With r²SCAN on r²SCAN+rVV10 geometries, we obtain for the reaction Na-O + H2 → Na-H + H-O of one molecule with one Na-O bond in a-Na2Si2O5 (at one 2.41 Å bond picked for a low transition state, with the attacked Na bonded to 4 O, and the leaving O to 1 Si and 4 Na at angles of 76°, 89°, 112° and 137° to the bond) (remark: barely checked against measurements; a learned potential made the glass; other bonds change too; probably about 0.2 eV too low, to judge by coupled cluster on molecules; the search is unsure in glasses with a metal; includes the molecule's move from another atom, where it may react more easily) an E_TS − E(lowest state of the molecule beside the bond) of 1.33 eV. With RPBE//r²SCAN+rVV10, we obtain for the etch step (*Ge)2(*GeH)GeH + N2O(g) → (*Ge)2GeH-O-*GeH + N2(g) (N2O inserting O into the Ge-Ge dimer bond) on Ge(100)(2×1) with two H atoms per dimer (one on each Ge) (1.28 nm² slab model) (remark: r2SCAN+rVV10 missed its lab check on barriers; a lower path may exist) an activation energy from the adsorbed state of 1.74 eV, an energy of the transition state with respect to the infinitely separated reactants of 1.82 eV, a backward barrier from the surface-bound products of 4.21 eV and an overall activation energy (maximum energy rise from any state to any later state, desorption included) of 1.82 eV. With rev-vdW-DF2//r²SCAN+rVV10, we obtain for the reaction In-O-H* + GaMe3 → In-O-GaMe2* + CH4 (next cycle's ligand exchange; following O-H* + InMe3 → O-InMe2* + CH4 and then O-InMe2* + H2O → O-InMe(OH)* + CH4 and then O-InMe(OH)* + H2O → O-In(OH)2* + CH4; the grafted In is bonded to one O and one OH of the surface) on α-cristobalite SiO2(101) with 4.9 single silanols per nm² (1.63 nm² cell) (remark: r2SCAN+rVV10 missed its lab check on barriers; a barrierless path may exist; a higher saddle may lie on the way; the saddle covers only a later part of the step; the starting surface has a lower form) an activation barrier from the start of the path of 1.64 eV and a barrier height measured from the separated reactants of -0.23 eV. Calculations on the etch step (*Si)(*SiH)2Si(OCH3) + HCl(g) → (*Si)(*SiH)SiCl(OCH3) + *SiH2 (HCl breaking the Si-Si chain bond) on hydrogen-terminated silicon (110) with one Si-H bond per top-layer atom (1.25 nm² slab model) with HSE06-D3(BJ)//r²SCAN+rVV10 (remark: r2SCAN+rVV10 missed its lab check on barriers) yield an activation energy from the adsorbed state of 1.70 eV, an energy of the transition state with respect to the infinitely separated reactants of 1.45 eV, a reverse activation barrier of 1.19 eV and an overall activation energy (maximum energy increase from any state to any subsequent state) of 1.70 eV. With HSE06-D3(BJ)//r²SCAN+rVV10, we obtain for the etch step *Ta + *OH + HF(g) + H2O(g) → *Ta-F + H2O(g) + H2O(g) (HF turning OH into H2O, with H2O as the proton's relay) on Ta2O5 (amorphous, OH surface density 4.7/nm²) (at a site with one Ta that starts bonded to O at 1.88, O at 1.89, O at 1.90, O at 1.91 and O at 2.05 Å, 1.27 nm² cell) (remark: not checked against measurements; one patch of a glass that a learned potential made; the saddle may be that of another motion; the surface is metastable, as it has a lower form) an activation energy from the adsorbed state of 0.44 eV, an energy of the transition state with respect to the infinitely separated reactants of -1.00 eV and a backward barrier from the surface-bound products of 0.81 eV. With HSE06-D3(BJ)//r²SCAN+rVV10, we obtain for the etch step (*Sb)2(*SbF)GaF → the surface without it + GaF(g) (GaF leaving; once the site has reacted with 1 F2) on bare GaSb(110) (1.58 nm² cell) (remark: not checked against measurements; it's only for a move to another site; the saddle may be that of another motion) a forward activation energy of 1.93 eV, a backward barrier from the adsorbed product state of 0.94 eV and an overall energy barrier, desorption included (largest energy rise from any state to any later state) of 2.01 eV. With r²SCAN+rVV10, we obtain for the etch step F2(g) → 2 F (together on its neighbour Si), with the surface's Ge-Si and Si-H parted, and Ge-H formed (the first reaction of F2 near the Ge-Si dimer bond of (*Si)2(*SiH)GeH) on Si0.5Ge0.5(100)-(2×1) with one H per dimer atom (Ge site with initial d(Ge–H) = 1.54 Å and d(Ge–Si) = 2.40, 2.41, 2.44 Å, 1.22 nm² supercell) (remark: this method missed its lab check on barriers; another bond may react more easily; no saddle was found; one random arrangement of the alloy) an activation energy from the initial state of 0.00 eV. With RPBE//r²SCAN+rVV10, we obtain for the reaction C2H5* → H* + C2H4(g) (β-hydride elimination; the group's β H atom goes to a surface As atom that is bonded to its site) at a threefold atom at the trench's edge and the dimer atom that it bears (In-C2H5 and bare As) on otherwise clean InAs(001)-β2(2×4) surface (lateral cell area of 2.96 nm²) (remark: not checked against measurements) an activation barrier, largest rise from a minimum to a saddle of 1.35 eV and a backward barrier from the adsorbed products of 0.47 eV. Calculations on the reaction N-GaEt2* + NH3 + NH3 → N-GaEt(NH2)* + C2H6 + NH3 (co-reactant's ligand exchange; following N-H* + GaEt3 → N-GaEt2* + C2H6; the grafted Ga is bonded to one N and one NH2 of the surface) on β-Si3N4(0001) surface with 6.0 NH2/nm² and 6.0 NH/nm² (lateral cell size 1.50 nm²) with HSE06-D3(BJ)//r²SCAN+rVV10 with a ωB97M-V cluster correction (remark: r2SCAN+rVV10 missed its lab check on barriers) yield an activation energy from the adsorbed state of 1.99 eV, a barrier height measured from the separated reactants of 1.22 eV and a backward activation energy from the adsorbed product complex of 1.96 eV. Calculations on the etch step Br2(g) → Br (on 1 C and 1 Si) + Br (on 1 Si) (Br2 breaking its Br-Br bond) on bare (11-20) face of 4H-SiC (A = 1.07 nm² per surface cell) with r²SCAN+rVV10 (remark: not checked against measurements) yield an activation energy from the adsorbed state of 0.00 eV, an E_TS − E_separated reactants of -1.41 eV and a reverse activation barrier, E_a,rev of 0.76 eV. Calculations on the reaction O-H* + GeCl4 → O-GeCl3* + HCl (first ligand exchange) on hydroxylated monoclinic HfO2 (-111) with terminal and bridging OH densities of 2.3 and 2.3 nm⁻² respectively (lateral cell size 1.31 nm²) with RPBE//r²SCAN+rVV10 (remark: r2SCAN+rVV10 missed its lab check on barriers; other bonds change too; the saddle may be that of another motion) yield an E_act, referenced to an intermediate of 0.99 eV, a barrier height measured from the separated reactants of 0.73 eV and a barrier for the reverse step from an intermediate of 0.61 eV.